When Cu<sub>2</sub>SnTe<sub>3</sub> (101) (Imm2)/CuAl<sub>2</sub> (110) (I4/mcm) is calculated with r2SCAN+rVV10, the work of separation is 1.17 J m-2, the closest atomic contact across the interface is 2.42 Å and the Φ(Cu<sub>2</sub>SnTe<sub>3</sub>) − Φ(CuAl<sub>2</sub>) is -0.09 eV.
When Ag<sub>3</sub>Zr on an a-Al<sub>2</sub>O<sub>3</sub> substrate is calculated with r2SCAN with HSE06 band edges (remark: a learned potential made the glass; doubtful), the p-type SBH is 4.503 eV.
We ran r2SCAN on C in place of N at the interface of Pt(311) on GaN(10-10) (2.02×10¹⁴ per cm²) (remark: an idealized interface; this method failed its lab check on Si and Ge) and found that its energy at the N site in bulk GaN relative to the main interface site is 1.60 eV, its energy at the N site in the sixth atomic layer of GaN relative to the main interface site is 1.52 eV, its energy to move the dopant from the main interface site to the N site in the third atomic layer of GaN is 1.15 eV and its energy with respect to the main interfacial site when replacing nitrogen in the first atomic layer of GaN is 0.00 eV.
We ran r2SCAN+rVV10 on the Bi (0001)–rutile-type ZnF<sub>2</sub> (100) interface (remark: this method failed a lab check: a work of adhesion's change between two substrates) and found that its work of separation is 0.25 J m-2, its work of adhesion W<sub>ad</sub> (at most 2γ_metal) is 0.25 J m-2 and its contact angle θ is 101 °.
We ran r2SCAN+rVV10 with HSE06 band edges on the MgSe (100) (Fm-3m)/PbS (100) (Fm-3m) heterointerface and found that its VBO (MgSe − PbS) is -0.69 eV.
We ran r2SCAN+rVV10 with HSE06 band edges on Pm-3m ZrRu(110) on R-3m LaCuO2(01-12) (remark: this method failed a lab check: a barrier's change between two metals on one substrate) and found that its n-type SBH is 1.14 eV and its p-type SBH is 2.68 eV.
When the Ir (001)–calcite-type CaCO<sub>3</sub> (10−14) interface is calculated with r2SCAN+rVV10 (remark: this method failed a lab check: a work of adhesion's change between two substrates), the work of separation is 0.87 J m-2, the work of adhesion W<sub>ad</sub> (at most 2γ_metal) is 0.87 J m-2 and the contact angle θ is 139 °.
When SrCaSi (001) (Pnma)/TlCl (110) (Pm-3m) is calculated with r2SCAN+rVV10, the work of separation is 1.15 J m-2, the closest atomic contact across the interface is 2.67 Å and the interface dipole Δ is -0.95 eV.